First-principles data

We ran r2SCAN on the (0001) surface of Y3Mg2TiS8 (R-3m) (ending in half a plane of Ti over Mg) and found that its surface relaxation Δz of the outer Ti atoms (relative to the slab center, outward positive) is -0.51 Å. When the (100) face of USbTe (P4/nmm, tetragonal) (terminated by USbTe over USbTe) is calculated with r2SCAN+rVV10, the surface relaxation Δz of the outer U atoms (relative to the slab center, outward positive) is -0.33 Å, the surface relaxation Δz of the outer Sb atoms (relative to the slab center, outward positive) is 0.05 Å and the surface relaxation Δz of the outer Te atoms (relative to the slab center, outward positive) is 0.13 Å. When the (110) face of Ba2TmNbO6 (Fm-3m, cubic) (terminated by 2 O over Ba2TmNbO2) is calculated with r2SCAN, the surface relaxation Δz of the outer O atoms (relative to the slab center, outward positive) is -0.15 Å. We ran r2SCAN on the (100) face of DyMoB4 (Pbam, orthorhombic) (terminated by B (out of DyMoB) over B, DyMoB (out of DyMoB2) and B) and found that its surface relaxation Δz of the outer B atoms (relative to the slab center, outward positive) is -0.28 Å. When the (01-15) face of rhombohedral aluminum carbide (terminated by Al over Al and C) is calculated with r2SCAN, the surface relaxation Δz of the outer Al atoms (relative to the slab center, outward positive) is -0.40 Å. We ran r2SCAN+rVV10 on the (01-11) face of In2Te (P-3m1, trigonal) (terminated by In2Te over In2Te) and found that its surface relaxation Δz of the outer Te atoms (relative to the slab center, outward positive) is 0.04 Å. When the (10-3) face of BaY2Si2O7F2 (P-1, triclinic) (terminated by half a layer of O over half a layer of O and F) is calculated with r2SCAN, the surface relaxation Δz of the outer O atoms (relative to the slab center, outward positive) is -0.33 Å. We ran r2SCAN on the (100) face of MoP2 (molybdenum diphosphide) (Cmc2_1, orthorhombic) (terminated by MoP2 over MoP2) and found that its surface relaxation Δz of the outer Mo atoms (relative to the slab center, outward positive) is -0.17 Å. We ran r2SCAN on the (041) face of BaVN2 (Cmce, orthorhombic) (terminated by Ba over half a layer of N and 2 N) and found that its surface relaxation Δz of the outer Ba atoms (relative to the slab center, outward positive) is -0.09 Å. We ran r2SCAN on the (100) surface of AgBiCr4O14 (I4) (ending in O over O, half a plane of O and Cr) and found that its surface relaxation Δz of the outer O atoms (relative to the slab center, outward positive) is -0.12 Å. When the (001) face of Os2Al3 (I4/mmm, tetragonal) (terminated by Al over Os) is calculated with r2SCAN, the surface relaxation Δz of the outer Al atoms (relative to the slab center, outward positive) is -0.08 Å. When the (001) surface of HoPtAl (Pnma) (ending in Ho over Pt) is calculated with r2SCAN, the surface relaxation Δz of the outer Ho atoms (relative to the slab center, outward positive) is -0.07 Å. We ran r2SCAN+rVV10 on the (0001) face of BiInS2 (R-3m, rhombohedral) (terminated by half a layer of Bi over S) and found that its surface relaxation Δz of the outer Bi atoms (relative to the slab center, outward positive) is -0.86 Å. When the (10-11) face of Ti6Sn2N (P-3m1, trigonal) (terminated by 2 Ti over TiSn) is calculated with r2SCAN, the surface relaxation Δz of the outer Ti atoms (relative to the slab center, outward positive) is -0.19 Å. We ran r2SCAN on the (10-10) face of LaYNi2P2 (P-3m1, trigonal) (terminated by Ni (out of NiP) over P (out of NiP) and LaY) and found that its surface relaxation Δz of the outer Ni atoms (relative to the slab center, outward positive) is -0.33 Å. When the (001) surface of TiFeP (Pnma) (ending in Ti over P) is calculated with r2SCAN, the surface relaxation Δz of the outer Ti atoms (relative to the slab center, outward positive) is -0.11 Å. When the (001) face of YFeSi2 (P2_1/m, monoclinic) (terminated by Si over Y) is calculated with r2SCAN, the surface relaxation Δz of the outer Si atoms (relative to the slab center, outward positive) is -0.13 Å. We ran r2SCAN on the (112) face of Mn2Au5 (C2/m, monoclinic) (terminated by Mn2Au5 over Mn2Au5) and found that its surface relaxation Δz of the outer Mn atoms (relative to the slab center, outward positive) is -0.01 Å. When the (121) surface of MgAlBO4 (Pnma) (ending in O (out of Mg2BO3) over half a plane of O, 3 O, Mg2BO2 (out of Mg2BO3) and Al4B2O2) is calculated with r2SCAN, the surface relaxation Δz of the outer O atoms (relative to the slab center, outward positive) is -2.19 Å. We ran r2SCAN on the (103) face of GdCu2Si2 (I4/mmm, tetragonal) (terminated by Cu over Si) and found that its surface relaxation Δz of the outer Cu atoms (relative to the slab center, outward positive) is -0.31 Å. We ran r2SCAN on the (011) face of YCuS2 (P2_12_12_1, orthorhombic) (terminated by Cu over S) and found that its surface relaxation Δz of the outer Cu atoms (relative to the slab center, outward positive) is -1.35 Å. When the (001) face of YAM (YAM) (terminated by half a layer of O over O, Y, Y, O, O, Al, AlO3, Y, Y, O, O, O, O, Y, Y, AlO3, Al, O, O, Y, Y, O and 2 O) is calculated with r2SCAN, the surface relaxation Δz of the outer O atoms (relative to the slab center, outward positive) is 0.00 Å. We ran r2SCAN on the (010) face of Sr(N3)2 (strontium azide) (Fddd, orthorhombic) (terminated by 2 N over SrN2) and found that its surface relaxation Δz of the outer N atoms (relative to the slab center, outward positive) is -0.07 Å. When the (131) surface of LaY5Sb6 (C2/m) (ending in LaY5Sb6 over LaY5Sb6) is calculated with r2SCAN+rVV10, the surface relaxation Δz of the outer Sb atoms (relative to the slab center, outward positive) is 0.10 Å, the surface relaxation Δz of the outer Y atoms (relative to the slab center, outward positive) is -0.15 Å and the surface relaxation Δz of the outer La atoms (relative to the slab center, outward positive) is 0.01 Å. When the (110) face of NaMoSbO5 (P2_1/c, monoclinic) (terminated by O over O, O, Mo and MoSbO) is calculated with r2SCAN, the surface relaxation Δz of the outer O atoms (relative to the slab center, outward positive) is -0.14 Å. We ran r2SCAN on the (10-10) face of ZnPtAsO6 (P-31c, trigonal) (terminated by AsO2 (out of PtAsO2) over 2 O, Pt (out of PtAsO2) and 2 O) and found that its surface relaxation Δz of the outer O atoms (relative to the slab center, outward positive) is 0.20 Å and its surface relaxation Δz of the outer As atoms (relative to the slab center, outward positive) is -0.41 Å. When the (100) surface of LaCoZn2 (Cmcm) (ending in LaCoZn2 over LaCoZn2) is calculated with r2SCAN, the surface relaxation Δz of the outer La atoms (relative to the slab center, outward positive) is 0.03 Å, the surface relaxation Δz of the outer Co atoms (relative to the slab center, outward positive) is -0.27 Å and the surface relaxation Δz of the outer Zn atoms (relative to the slab center, outward positive) is -0.10 Å. We ran r2SCAN on the (010) surface of BaMn3O6 (C2/m) (ending in BaMn3O6 over BaMn3O6) and found that its surface relaxation Δz of the outer Ba atoms (relative to the slab center, outward positive) is 0.05 Å. When the (10-110) face of Hf4NbC5 (R-3m, rhombohedral) (terminated by Hf4NbC5 over Hf4NbC5) is calculated with r2SCAN, the surface relaxation Δz of the outer Hf atoms (relative to the slab center, outward positive) is -0.07 Å and the surface relaxation Δz of the outer Nb atoms (relative to the slab center, outward positive) is -0.23 Å. When the (111) face of B2 rhodium aluminide (terminated by half a layer of Rh over Al) is calculated with r2SCAN, the surface relaxation Δz of the outer Rh atoms (relative to the slab center, outward positive) is -0.23 Å. When the (100) face of CaPdF4 (I4/mcm, tetragonal) (terminated by 2 F over CaPd) is calculated with r2SCAN, the surface relaxation Δz of the outer F atoms (relative to the slab center, outward positive) is -0.04 Å. We ran r2SCAN on the (010) face of ScAgInSn (Pmmm, orthorhombic) (terminated by half a layer of AgSn over ScIn) and found that its surface relaxation Δz of the outer Ag atoms (relative to the slab center, outward positive) is -0.27 Å and its surface relaxation Δz of the outer Sn atoms (relative to the slab center, outward positive) is -0.04 Å.